When CsLi2Bi (Pmmn) is calculated with r2SCAN+rVV10, the net magnetization is 0.00 μB/atom.
We ran r2SCAN+rVV10 on KAg2Cl3 (P-3m1) and found that its net magnetization is 0.00 μB/atom.
When vanadium sesquioxide (Ibca) is calculated with r2SCAN+U (remark: the magnetic order is undecided), the net magnetization is 0.00 μB/atom.
We ran r2SCAN+rVV10 on β-K2Te2 (P63/mmc) and found that its net magnetization is 0.00 μB/atom.
When InSbS4 (I-4) is calculated with r²SCAN, the net magnetization is 0.00 μB/atom.
We ran r²SCAN on Co2(AsO4)Cl (P21/m) and found that its net magnetization is 0.00 μB/atom.
We ran r2SCANh on SrCa2N2 (P-3m1) and found that its net magnetization is 0.00 μB/atom.
We ran r2SCANh on NaCu2NbS4 (Ama2) and found that its net magnetization is 0.00 μB/atom.
When Ni4(PO4)3 (I-42d) is calculated with r2SCAN+U (remark: the magnetic order is undecided), the net magnetization is 0.37 μB/atom.
We ran r²SCAN on Zr4MoZn3 (P4/mmm) and found that its net magnetization is 0.00 μB/atom.
When CaV2O6 (Pbcn) is calculated with HSE, the net magnetization is 0.00 μB/atom.
When Pd2MnIn (Fm-3m) is calculated with r²SCAN (remark: the magnetic order is undecided), the net magnetization is 1.11 μB/atom.
When lithium calcium phosphate (Cmcm) is calculated with r²SCAN, the net magnetization is 0.00 μB/atom.
We ran r²SCAN on CaPt6Ga4 (P-6m2) and found that its net magnetization is 0.00 μB/atom.
When Ca3Hf2O7 (Cmcm) is calculated with r²SCAN, the net magnetization is 0.00 μB/atom.
When PtGeSe (Pca21) is calculated with HSEsol, the net magnetization is 0.00 μB/atom.
When NaCaCl3 (R-3) is calculated with r2SCAN+rVV10, the net magnetization is 0.00 μB/atom.
We ran r²SCAN on La4NiRh3 (Pmm2) and found that its net magnetization is 0.00 μB/atom.
We ran r²SCAN on HfTi3C4 (Pm-3m) and found that its net magnetization is 0.00 μB/atom.
We ran r²SCAN on LaIn3S6 (P21/m) and found that its net magnetization is 0.00 μB/atom.
When β-manganese pyrovanadate is calculated with HSE, the net magnetization is 0.00 μB/atom.
We ran r²SCAN on Y3NiGaS7 (P63) and found that its net magnetization is 0.00 μB/atom.
When MgBeTe2 (I-42d) is calculated with r2SCAN+rVV10, the net magnetization is 0.00 μB/atom.
When hexagonal SrNiO3 (P63/mmc) is calculated with r2SCAN+U, the net magnetization is 0.00 μB/atom.